First-principles data

Crystal; Method; Remark; Density ρ of the insulating film [g/cm³]; Electronic contribution to the insulator's dielectric constant
amorphous Sr0.7Sc0.3O1.15 on 4H-SiC; r2SCAN meta-GGA; a learned potential made the glass; 4.094; 3.375
amorphous Al0.9Sr0.1O1.45 on GaN; r2SCAN meta-GGA; a learned potential made the glass; 3.064; 2.660
strontium oxide/SiGe interface; r2SCAN meta-GGA; "a learned potential made the glass; this method failed its lab check"; 4.264; 3.365
amorphous Sc0.9Si0.1O1.55 on 3C-SiC; r2SCAN meta-GGA; "a learned potential made the glass; this method failed its lab check"; 3.573; 3.965
Al₀.₉In₀.₁O₁.₅/gallium nitride interface; r2SCAN meta-GGA; a learned potential made the glass; 3.368; 2.809
Al₀.₈Sc₀.₂O₁.₅/silicon interface; r2SCAN meta-GGA; "a learned potential made the glass; this method failed its lab check"; 3.161; 3.013
amorphous Ti0.8La0.2O1.9 on 4H-SiC; r2SCAN meta-GGA; a learned potential made the glass; 4.025; 4.558
amorphous Al0.8Ca0.2O1.4 on monolayer WSe2; r2SCAN meta-GGA; "a learned potential made the glass; this method failed its lab check"; 2.839; 2.676
amorphous TiO2 on monolayer MoTe2; r2SCAN meta-GGA; "a learned potential made the glass; this method failed its lab check"; 3.211; 4.547
Ba₀.₇Nb₀.₃O₁.₄₅/gallium nitride interface; r2SCAN meta-GGA; a learned potential made the glass; 4.702; 3.237
Al₀.₉La₀.₁O₁.₅/ML molybdenum disulfide interface; r2SCAN meta-GGA; "a learned potential made the glass; this method failed its lab check"; 3.393; 2.827
NbYO₄/gallium nitride interface; r2SCAN meta-GGA; a learned potential made the glass; 4.746; 4.052